Q: What does PBEsol give for Hf2VTiSi4 in Pm?
A: The ⟨dNN⟩ (V site, 7-fold coordination) is 2.622 Å.